| formula | space group | system | theory | remark | result |
|---|---|---|---|---|---|
| stepped (0001̄) surface of 4H-SiC (bilayer step height), all other surface sites capped by H | - | reaction SiH2Cl* + H* → SiH2* + HCl(g) (elimination from an adsorbed fragment; the group's Cl leaves with the other site's H, and its Si atom bonds to that site) at two neighbouring atoms of a step's edge (Si-SiH2Cl and Si-H), in-plane supercell area 2.62 nm² | r2SCAN+rVV10 | not checked against measurements | activation barrier 2.59 eV; reverse barrier from the adsorbed products 0.43 eV |
| O₂ on OH-terminated hexagonal La₂O₃(0001) with 10.0 OH per square nanometre | - | molecularly adsorbed at 0.83 per nm² | r2SCAN+rVV10 | one of several forms of this termination; the surface is metastable, as it has a lower form | Bader net charge on the adsorbed molecule or its fragments -0.06 e; E_vac(after adsorption) − E_vac(before adsorption) 0.04 eV; absolute Hirshfeld spin moment of the adsorbate 1.92 μB |
| Ga₀.₇₅Sc₀.₂₅N (wurtzite, compensated vacancies, cation sites 2.08% vacant, N sites 2.08% vacant) | - | fully relaxed, one Ga₃₅Sc₁₂N₄₇ SQS, uniform switching through the layered hexagonal (P6_3/mmc) structure | HSE06 on r2SCAN+rVV10 geometries | not checked against measurements | activation barrier for ferroelectric switching 256.1 meV per formula unit |
| aqueous conversion of [Cd(C6H5O7)(H2O)5]⁻ (pentagonal bipyramidal, singlet, ligand bound by 1 alcohol OH and 1 carboxyl O, protonated at coordinated alcohol O) to [Cd(C6H5O7)(H2O)3]⁻ (octahedral, singlet, ligand bound by 1 alcohol OH and 2 carboxyl O, protonated at coordinated alcohol O) | - | balanced by liquid water; ligand, in any protonation state: citrate | ωB97M-V/SMD//B3LYP-D4 with 12 explicit outer waters and a learned potential's vibrations | not checked against measurements; unsure by about 10 kJ/mol | ΔG° at 25 °C 3.0 kJ mol⁻¹ |
| amorphous 10:1:1 indium-gallium-zinc oxide | - | O atom (bonded to 4 In; 3.85 Å from the defect) at an O vacancy holding two H (charge +2; as one H on metal and a hydroxyl; the missing O was bonded to 3 In; nearest metals In at 1.8 Å, In at 2.3 Å, In at 2.3 Å, In at 3.2 Å and In at 3.6 Å) | LAK on r2SCAN geometries | such values missed their lab check; a learned potential made the glass | NQCC C_Q for ¹⁷O 2.21 MHz |
| gaseous GaMe2(NMe2) | - | name: (dimethylamido)dimethylgallium | B2GP-PLYP-D3(BJ)//ωB97X-D3(BJ) | not checked against measurements | AIE 7.44 eV |
| As1 In1 | F4̄3m | zirconium replacing indium at the intrinsic stacking fault on the (111) plane, net charge +1 e | PBEsol on rescaled r2SCAN geometries (VASP) | not checked against measurements; uncertain by about 0.005 eV from the potential step across the fault | dopant segregation energy at the site closest to the fault plane, taken from the side of the polar fault with the lower dopant energy, negative values meaning segregation is favored -0.106 eV |
| formation of the neutral complex [Ba(C₂H₆O₇P₂)(H₂O)₆] from [Ba(H₂O)₉]²⁺ and C₂H₆O₇P₂²⁻ with release of 3 H₂O in aqueous solution | - | ligand, in any protonation state: 1-hydroxyethane-1,1-diphosphonate | r2SCAN-D4/SMD//B3LYP-D4 with no outer waters | the same calculation in ωB97M-V/SMD missed its lab check; the method's mean absolute error on like measurements is 8.8 log units | log stability constant (log₁₀ K) at 25 °C 8.9 |
| NH₂* on Ru/Si-terminated RuSi(110) (CsCl-type) | - | slab cell with a surface area of 0.97 nm² | rev-vdW-DF2 | not checked against measurements; the surface itself rearranges | average formation energy per adsorbate at a coverage of 16.5 nm⁻², relative to gas-phase NH₃ and H₂ 0.52 eV |
| amorphous HfO2 with 6.7 OH per nm² | - | reaction [C4H10O3P]H* + Hf(MeCp)2Me(OMe) → [C4H10O3P]Hf(MeCp)2(OMe)* + CH4 (Hf(MeCp)2Me(OMe) = methoxo(methyl)bis(methylcyclopentadienyl)hafnium) at a full inhibitor layer of butylphosphonic acid (bound by BuPO3H2 + OH* → PC4H10O3* + H2O; 3.3 per nm²), 1.19 nm² cell, gas at 10 Pa | transition-state theory on rev-vdW-DF2//r2SCAN+rVV10 | not checked against measurements; one patch of a glass that a learned potential made; with estimated vibrations | kB T² d ln k/dT for the reaction from the adsorbed state at 250 °C 0.95 eV; log10[k(250 °C)/s⁻¹] for the adsorbed precursor state reacting 3.1; log10 of the reaction probability at 250 °C -8.9 |
| the gas-phase dissociative ionization e⁻ + MoOCl(NEtMe) → MoO(NEtMe)⁺ + Cl + 2 e⁻ | - | - | ωB97M-V//ωB97X-D3(BJ) | not checked against measurements; a ground state's spin is unsure | minimum energy thermochemically required for the reaction at 0 K 11.52 eV |
| CoCl₂ bulk phase | R-3m | etch reaction CoCl2(s) + 2 HI(g) → CoI2(g) + 2 HCl(g) | ωB97M-V//r2SCAN+rVV10 | only r2SCAN+rVV10 has a lab check's verdict | overall reaction energy per removed atom 2.06 eV |
| Al4 Ca1 | I4/mmm | Ca_Al–V_Al defect complex | RPBE | the same calculation in r2SCAN missed its lab check on diffusion in compounds | E_f,eff (300 °C, stoichiometric composition) 2.05 eV |
| model native oxide of W: a-WO₃, 4.1 OH nm⁻² | - | reaction Ru(tmm)(CO)3 → Ru(tmm)(CO)2* + CO (Ru(tmm)(CO)3 = tricarbonyl(trimethylenemethane)ruthenium) at a full inhibitor layer of trimethoxy(propyl)silane (bound by Si(nPr)(OMe)3 + H* → SiC5H13O2* + CH4O; 2.0 per nm²), in-plane cell area 1.46 nm² | r2SCAN+rVV10 | not checked against measurements; one patch of a glass that a learned potential made | reaction energy from the separated reactants to the adsorbed products 1.29 eV; reaction energy including product desorption, relative to the separated reactants 1.29 eV |
| 2H-MoS2 (P63/mmc) with Nb on 12.5% of the Mo sites (2.3×10²¹ cm⁻³) | - | bulk layered crystal, periodic array of neutral dopants, at the undoped r2SCAN+rVV10 lattice, no spin-orbit coupling | LAK on r2SCAN+rVV10 geometries | the same calculation in HSE06 missed its lab check | calculated doping-induced band gap change between the host-like band edges -0.140 eV |
| gaseous ZnEt(OEt)⁺ | - | doublet, cation of: ethoxo(ethyl)zinc | ωB97X-D3(BJ) | - | Zn partial atomic charge (Hirshfeld) 0.65 e; charge on the ethyl moiety from Hirshfeld population analysis -0.02 e; q_Hirshfeld(OEt) 0.37 e; net Hirshfeld spin population at the Zn site 0.03; ethyl group Hirshfeld spin population -0.01; Hirshfeld ρ_spin(OEt) 0.98 |
| OH-terminated α-cristobalite SiO₂(101) bearing 4.9 single Si–OH groups per square nanometer | - | C atom (in C12H16HfN; bonded to H, 2 C and Hf; one of 8 alike) of the adsorbed product of the step O-Hf(MeCp)2(OMe)* + NH3 → O-Hf(MeCp)2(NH2)* + MeOH (earlier: Hf(MeCp)2Me(OMe) binds at O-H and loses Me as CH4), coverage = 0.61/nm2 | r2SCAN ΔSCF on r2SCAN+rVV10 geometries | its lab check passed, but had no case like this; the product may have lower forms | BE(C 1s) relative to E_vac of the surface prior to adsorption (single-line experimental calibration) 290.13 eV |
| Σ3 [11̄0]((331)/(5 5 11)) asymmetric tilt GB of fcc Rh | - | - | r2SCAN | not checked against measurements | interfacial work of separation 4.56 J/m^2 |
| one NH3 molecule on free-standing monolayer h-BN with a ten-atom hole (two fused rings) whose 8 rim atoms each carry one H | - | the relaxed defect's two sides differ, and one is called the upper | RPBE-D3(0) on r2SCAN+rVV10 geometries | r2SCAN+rVV10 missed its lab check on the few such cases measured; a lower path may be missing; partly strain, at r2SCAN+rVV10's lattice constant; only a gas that has settled in a well meets a barrier | energy at the top of the permeation barrier, measured from the gas-phase level -0.22 eV |
| B-Nb2O5 | C2/c | interstitial Mo, in the growth that favours it most, with chemical potentials relative to the elements of 0 eV for Mo | r2SCAN with HSE06 band edges | a lower state may be missing; an unsure finite-size correction; not checked against measurements | E_form at the VBM (q = +6) -16.32 eV; E_form at the VBM (q = +4) -11.24 eV; formation energy with the Fermi level at midgap -4.14 eV |
| zincblende SiGe | - | Rh on the Si site (Rh_Si), alloy with ordered site occupancy, spin-only moment 0 μ_B at charge state +1, 1 μ_B at charge state 0 | DD-r2SCAN + one-dimensional multiphonon theory with HSE06 coupling | the same atoms are lower as another defect; from an extrapolated curve; other routes probably dominate; such values missed their lab check badly, and real capture can be far faster | electron capture cross section by direct multiphonon emission at 300 K for the defect in charge state +1 2.9e-22 cm²; direct multiphonon hole capture cross-section at 300 K, charge state 0 5e-18 cm² |
| Mo(110), with half a layer of O in threefold hollows (2×1) | - | C atom (bonded to 3 H and C; one of 2 alike) of intact adsorbed ZnEt2, coverage 0.89 per nm² | r2SCAN ΔSCF on r2SCAN+rVV10 geometries | its lab check passed, but had no case like this; at best metastable, as a reacted form is lower | C 1s XPS peak position on a Fermi-referenced binding-energy scale calibrated with one measured line 283.83 eV |
| an N dangling bond (backed by two Si) near the interface of Si3N4 on the polar faces of Al0.25Ga0.75N | - | 1.8 Å into the amorphous Si3N4 from interface 2, the N face, (000-1), of Al0.25Ga0.75N against Si3N4, total charge 0, reaction: among the atoms of N• + H2, a step that breaks N-H and N-H and forms N-Si, N-H and Si-H | LC-ωPBE | one path at one site in one model; the dangling bond's spin starts on another atom; not checked against measurements | IS energy referenced to the separated reactants, neutral dangling bond and gas-phase H₂ -2.36 eV; energy of the separated products relative to the separated reactants -0.33 eV |
| β-Ga₂O₃ | C2/m | pair made of an O-site vacancy and an O-site vacancy (V_O–V_O), O sites with 3 Ga ligands, mean bond length 1.91 Å, and 4 Ga ligands, mean bond length 2.01 Å, net spin moment 1 μB when the charge is +3 and 0 μB when it is +2, metastable geometry at charge +2 | DD-r2SCAN | one charge is never the lowest (negative U); the pair isn't bound at some charges; such values missed their lab check | PL FWHM (0 K, electron capture, initial charge +3) 0.46 eV |
| an isolated pair of neutral Mn and Rb atoms | - | lowest electronic state found | scalar-relativistic r2SCAN | - | energy of the next electron configuration found above the lowest at 2 Å separation 0.46 eV; energy of the next electron configuration found above the lowest at 2.2 Å separation 0.49 eV; energy of the next electron configuration found above the lowest at 2.4 Å separation 0.38 eV; energy of the next electron configuration found above the lowest at 2.6 Å separation 0.30 eV; energy of the next electron configuration found above the lowest at 2.8 Å separation 0.20 eV; energy of the next electron configuration found above the lowest at 3 Å separation 0.07 eV |
| isolated N⁰–Mg⁰ atom pair | - | lowest-lying state found, unrestricted orbitals | scalar-relativistic PBE0 | unlike r2SCAN's | net unpaired electron count at an internuclear distance of 1.8 Å 3 |
| AlMe2Cl adsorbed on GaN(0001), with OH on three in four of the top Ga atoms and H2O on the rest | - | molecularly adsorbed at 0.95 per nm² | RPA@PBEsol//r2SCAN+rVV10 | not checked against measurements; the slab has an unscreened polarization field; counts from the monomer, though the vapour can be largely dimers; the surface is metastable, as it has a lower form | binding energy to the surface (negative if bound) -1.43 eV |
| amorphous 1:3:6 indium-gallium-zinc oxide | - | O atom (bonded to 4 Zn; 3.27 Å from the defect) at interstitial H (charge +1; as a hydroxyl; nearest metals Zn at 2.4 Å, Zn at 2.5 Å, Zn at 2.7 Å, Ga at 2.9 Å and In at 2.9 Å) | r2SCAN | not checked against measurements; a learned potential made the glass; without the cell's charged background, about 0.2 eV higher per unit of positive charge; with the core hole its sign may differ | initial-state O 1s binding energy relative to the average for oxygen in the defect-free film 0.26 eV; initial-state oxygen 1s core-electron binding energy minus that of the same atom without the defect 0.10 eV |
| C₆H₆-covered Si-terminated C54-TiSi₂(111) | - | slab cell with a surface area of 1.36 nm² | r2SCAN+rVV10//rev-vdW-DF2 | not checked against measurements | mean adsorption energy per adsorbate at 0.7 per nm² (negative values mean binding) -0.49 eV; mean adsorption energy per adsorbate at 1.5 per nm² (negative values mean binding) -0.51 eV; mean adsorption energy per adsorbate at 2.2 per nm² (negative values mean binding) -0.52 eV; mean adsorption energy per adsorbate at 2.9 per nm² (negative values mean binding) -0.54 eV |
| [BiF₄(H₂O)]⁻(aq) | - | square pyramidal, singlet | ωB97M-V/SMD//B3LYP-D4 with 12 explicit outer waters | - | net intrinsic atomic orbital charge of the outer-sphere water molecules -0.25 e |
| CH₃NCNCH₂(ads) → CH₃NCN(ads) + CH₂(ads) on CoSi₂(111) with Si termination | - | - | optB88-vdW//rev-vdW-DF2 | not checked against measurements | ΔE_rxn (species adsorbed separately) -0.11 eV |
| the transition state of the gas-phase protolysis CoCp(CO)2 + CH3OH → Co(CH3O)(CO)2 + CpH | - | singlet path | ωB97X-D3(BJ) | - | Co···C separation in the bond undergoing cleavage 2.33 Å; order of the breaking cobalt-carbon bond from Mayer analysis 0.63; H···O separation in the bond undergoing cleavage 1.40 Å; order of the breaking hydrogen-oxygen bond from Mayer analysis 0.24; incipient Co–O bond distance 1.87 Å; Mayer bond order of the developing cobalt–oxygen bond 0.57 |